According to DFT-PBEsol, rhombohedral Cu3TaTe3Se (space group R3m, rhombohedral) has an effective mass of electrons of 0.95 m₀. According to DFT (LDA), Mg substituting for Li in Na2LiF3 (space group P-3m1) (1 in 4) (remark: doubtful: it includes the strain energy of another functional's geometry) has a ΔE_sub of 1.80 eV. According to DFT (LDA), a 2D slab of rhombohedral CrSiTe3 (space group R-3, rhombohedral) (1 ML) has an E_vac − E_VBM of 5.25 eV. At the MACE-MPA-0 (machine-learned potential) level, tetragonal ordered Zn0.5Cd0.5O (space group P4/mmm, tetragonal) shows a ΘD (elastic) of 393.3 K. At the DFT-PBEsol level, nitrogen-site boron in osbornite (TiN) (site fraction 1/16) shows a ΔE_sub of 2.78 eV. According to PBEsol+D3(BJ), tellurium-site antimony in chalcopyrite CuGaTe2 (site fraction 1/16) (remark: doubtful: it includes the strain energy of another functional's geometry) has a ΔE_sub of 0.81 eV. At the DFT-PBEsol level, an orthorhombic PbSiGe2(100) slab (space group Pmn2_1, orthorhombic) (film thickness 8.4 Å) shows an E_vac − E_VBM of 4.69 eV. According to DFT-PBEsol, monoclinic ordered AgAsS1.5Te0.5Se (space group Cm, monoclinic) has a theoretical density of 5.420 g/cc, a mean distance to the closest neighbouring atom of 2.379 Å, an a-axis length of 11.16 Å, a b of 7.246 Å, a lattice parameter c of 6.568 Å and a β angle of the conventional unit cell of 120.4 degrees.